{"compound": "PdBaS2", "space_group": "Cmcm", "method": "r2SCAN+SOC", "remark": "The undoped crystal's own electrons and holes change the coefficient by 10 μV/K or more up to 10¹⁸ per cm³ at 300 K, up to 10¹⁹ at 600 K and up to 10²⁰ at 900 K, and the second set's often at heavier doping and lower temperature too. Those values, of which some even have their sign reversed, hang on the gap, and on giving electrons and holes the same relaxation time. r2SCAN usually makes a gap too narrow. HSE06 gives these bands a gap of 1.19 eV", "undoped Seebeck coefficient (c, 300 K) [μV/K]": 4, "undoped Seebeck coefficient (c, 600 K) [μV/K]": 11, "undoped Seebeck coefficient (c, 900 K) [μV/K]": -6}
{"compound": "InSiSe3", "space_group": "P-31m", "method": "r2SCAN+SOC", "undoped Seebeck coefficient (900 K) [μV/K]": -477}
{"compound": "ZnTe", "method": "r2SCAN+SOC", "undoped Seebeck coefficient (900 K) [μV/K]": -516}
{"compound": "BiCuSnS4", "space_group": "Imma", "method": "HSE06+SOC", "undoped Seebeck coefficient (c, 300 K) [μV/K]": -242, "undoped Seebeck coefficient (c, 600 K) [μV/K]": -149, "undoped Seebeck coefficient (c, 900 K) [μV/K]": -139}
{"compound": "AlLiB14", "space_group": "Imma", "method": "r2SCAN+SOC", "undoped Seebeck coefficient (900 K) [μV/K]": -355}
{"compound": "InAl2Sb3", "space_group": "Cc", "method": "HSE06+SOC", "undoped Seebeck coefficient (900 K) [μV/K]": -241}
{"compound": "HfPbS3", "space_group": "Pnma", "method": "HSE06+SOC", "undoped Seebeck coefficient (a, 900 K) [μV/K]": -375, "undoped Seebeck coefficient (b, 900 K) [μV/K]": -233, "undoped Seebeck coefficient (c, 900 K) [μV/K]": 1006}
{"compound": "tetragonal InAgS2", "method": "HSE06+SOC", "undoped Seebeck coefficient (a, 900 K) [μV/K]": -590, "undoped Seebeck coefficient (c, 900 K) [μV/K]": -593}
{"compound": "Cu2CdGeTeS3", "space_group": "Cm", "method": "r2SCAN+SOC", "remark": "The undoped crystal's own electrons and holes change the coefficient by 10 μV/K or more up to 10¹⁸ per cm³ at 600 K and up to 10¹⁹ at 900 K, and the second set's often at heavier doping and lower temperature too. Those values, of which some even have their sign reversed, hang on the gap, and on giving electrons and holes the same relaxation time. r2SCAN usually makes a gap too narrow. HSE06 gives these bands a gap of 1.17 eV", "undoped Seebeck coefficient (third, 300 K) [μV/K]": -805, "undoped Seebeck coefficient (third, 600 K) [μV/K]": -397, "undoped Seebeck coefficient (third, 900 K) [μV/K]": -268}
{"compound": "BaPt2S4", "space_group": "P21/m", "method": "r2SCAN+SOC", "remark": "The undoped crystal's own electrons and holes change the coefficient by 10 μV/K or more up to 10¹⁸ per cm³ at 900 K, and the second set's often at heavier doping and lower temperature too. Those values hang on the gap, and on giving electrons and holes the same relaxation time. r2SCAN usually makes a gap too narrow. HSE06 gives these bands a gap of 2.12 eV", "undoped Seebeck coefficient (best conducting, 900 K) [μV/K]": -476, "undoped Seebeck coefficient (second, 900 K) [μV/K]": -529, "undoped Seebeck coefficient (third, 900 K) [μV/K]": 106}
{"compound": "Ba5Sb4", "space_group": "Cmce", "method": "HSE06+SOC", "undoped Seebeck coefficient (a, 600 K) [μV/K]": 252, "undoped Seebeck coefficient (a, 900 K) [μV/K]": 236, "undoped Seebeck coefficient (b, 600 K) [μV/K]": 127, "undoped Seebeck coefficient (b, 900 K) [μV/K]": 35, "undoped Seebeck coefficient (c, 600 K) [μV/K]": 264, "undoped Seebeck coefficient (c, 900 K) [μV/K]": 152}
{"compound": "Al2SrH2", "space_group": "P-3m1", "method": "r2SCAN+SOC", "remark": "The undoped crystal's own electrons and holes change the coefficient by 10 μV/K or more up to 10²⁰ per cm³ at 300 K, up to 10²⁰ at 600 K and up to 10²⁰ at 900 K, and the second set's often at heavier doping and lower temperature too. Those values, of which some even have their sign reversed, hang on the overlap, and on giving electrons and holes the same relaxation time. r2SCAN can close a real gap. HSE06 gives these bands no gap", "undoped Seebeck coefficient (300 K) [μV/K]": -18, "undoped Seebeck coefficient (600 K) [μV/K]": -28, "undoped Seebeck coefficient (900 K) [μV/K]": -32}
{"compound": "BeAs2", "space_group": "P21/c", "method": "r2SCAN+SOC", "remark": "The undoped crystal's own electrons and holes change the coefficient by 10 μV/K or more up to 10¹⁸ per cm³ at 900 K, and the second set's often at heavier doping and lower temperature too. Those values hang on the gap, and on giving electrons and holes the same relaxation time. r2SCAN usually makes a gap too narrow. HSE06 gives these bands a gap of 1.40 eV", "undoped Seebeck coefficient (best conducting, 600 K) [μV/K]": 30, "undoped Seebeck coefficient (best conducting, 900 K) [μV/K]": -11, "undoped Seebeck coefficient (second, 600 K) [μV/K]": 340, "undoped Seebeck coefficient (second, 900 K) [μV/K]": 243, "undoped Seebeck coefficient (third, 600 K) [μV/K]": -342, "undoped Seebeck coefficient (third, 900 K) [μV/K]": -229}
{"compound": "AlInSb2", "space_group": "P-4m2", "method": "HSE06+SOC", "undoped Seebeck coefficient (a, 600 K) [μV/K]": -441, "undoped Seebeck coefficient (a, 900 K) [μV/K]": -304, "undoped Seebeck coefficient (c, 600 K) [μV/K]": -457, "undoped Seebeck coefficient (c, 900 K) [μV/K]": -289}
{"compound": "CoTiP", "space_group": "Pnma", "method": "r2SCAN+SOC", "remark": "The undoped crystal's own electrons and holes change the coefficient by 10 μV/K or more up to 10²¹ per cm³ at 300 K, up to 10²¹ at 600 K and up to 10²¹ at 900 K, and the second set's often at heavier doping and lower temperature too. Those values, of which some even have their sign reversed, hang on the overlap, and on giving electrons and holes the same relaxation time. r2SCAN can close a real gap. HSE06 gives these bands no gap", "undoped Seebeck coefficient (c, 300 K) [μV/K]": -32, "undoped Seebeck coefficient (c, 600 K) [μV/K]": -33, "undoped Seebeck coefficient (c, 900 K) [μV/K]": -28}
{"compound": "Ca2AsI", "space_group": "R-3m", "method": "r2SCAN+SOC", "undoped Seebeck coefficient (900 K) [μV/K]": -748}
{"compound": "MgCdGe2P4", "space_group": "I-4", "method": "r2SCAN+SOC", "undoped Seebeck coefficient (a, 900 K) [μV/K]": -219, "undoped Seebeck coefficient (c, 900 K) [μV/K]": -195}
{"compound": "Ag2Te", "space_group": "P212121", "method": "r2SCAN+SOC", "remark": "The undoped crystal's own electrons and holes change the coefficient by 10 μV/K or more up to 10²⁰ per cm³ at 300 K, up to 10²⁰ at 600 K and up to 10²⁰ at 900 K, and the second set's often at heavier doping and lower temperature too. Those values, of which some even have their sign reversed, hang on the overlap, and on giving electrons and holes the same relaxation time. r2SCAN can close a real gap. HSE06 gives these bands no gap", "undoped Seebeck coefficient (300 K) [μV/K]": 2, "undoped Seebeck coefficient (600 K) [μV/K]": -6, "undoped Seebeck coefficient (900 K) [μV/K]": -12}
{"compound": "In4SiS4", "space_group": "Cc", "method": "r2SCAN+SOC", "remark": "The undoped crystal's own electrons and holes change the coefficient by 10 μV/K or more up to 10¹⁸ per cm³ at 900 K, and the second set's often at heavier doping and lower temperature too. Those values hang on the gap, and on giving electrons and holes the same relaxation time. r2SCAN usually makes a gap too narrow. HSE06 gives these bands a gap of 1.18 eV", "undoped Seebeck coefficient (600 K) [μV/K]": 77, "undoped Seebeck coefficient (900 K) [μV/K]": 43}
{"compound": "C9H9Br2CuN2", "space_group": "C2/m", "method": "r2SCAN+SOC", "remark": "The undoped crystal's own electrons and holes change the coefficient by 10 μV/K or more up to 10¹⁹ per cm³ at 300 K, up to 10²¹ at 600 K and up to 10²¹ at 900 K, and the second set's often at heavier doping and lower temperature too. Those values, of which some even have their sign reversed, hang on the gap, and on giving electrons and holes the same relaxation time. r2SCAN usually makes a gap too narrow. HSE06 gives these bands a gap of 1.19 eV; The holes are so heavy that they may hop rather than move in bands, which the calculation assumes", "undoped Seebeck coefficient (third, 300 K) [μV/K]": -529, "undoped Seebeck coefficient (third, 600 K) [μV/K]": -230, "undoped Seebeck coefficient (third, 900 K) [μV/K]": -128}
{"compound": "CaPo", "space_group": "Fm-3m", "method": "r2SCAN+SOC", "remark": "The undoped crystal's own electrons and holes change the coefficient by 10 μV/K or more up to 10¹⁸ per cm³ at 900 K, and the second set's often at heavier doping and lower temperature too. Those values hang on the gap, and on giving electrons and holes the same relaxation time. r2SCAN usually makes a gap too narrow. HSE06 gives these bands a gap of 1.21 eV", "undoped Seebeck coefficient (600 K) [μV/K]": -32, "undoped Seebeck coefficient (900 K) [μV/K]": -46}
{"compound": "PtGeS", "space_group": "Pca21", "method": "HSE06+SOC", "undoped Seebeck coefficient (900 K) [μV/K]": -204}
{"compound": "RuB2", "space_group": "Pmmn", "method": "r2SCAN+SOC", "remark": "The undoped crystal's own electrons and holes change the coefficient by 10 μV/K or more up to 10²¹ per cm³ at 300 K, up to 10²¹ at 600 K and up to 10²¹ at 900 K, and the second set's often at heavier doping and lower temperature too. Those values, of which some even have their sign reversed, hang on the overlap, and on giving electrons and holes the same relaxation time. r2SCAN can close a real gap. HSE06 gives these bands no gap", "undoped Seebeck coefficient (300 K) [μV/K]": 0, "undoped Seebeck coefficient (600 K) [μV/K]": -1, "undoped Seebeck coefficient (900 K) [μV/K]": -3}
{"compound": "pyrite-type NiAs2", "space_group": "Pa-3", "method": "HSE06+SOC", "undoped Seebeck coefficient (300 K) [μV/K]": 32, "undoped Seebeck coefficient (600 K) [μV/K]": 49, "undoped Seebeck coefficient (900 K) [μV/K]": 53}